Within PET-OMat-S (machine-learned potential), Sr2Ag2Ge [C2/c] is found to have a G_VRH of 15.91 GPa, an E_Hill of 42.13 GPa, a ν_H of 0.324, a v_L (polycrystal) of 3.253 km/s, a polycrystalline transverse sound velocity of 1.661 km/s and a θ_D from elastic constants of 185.4 K.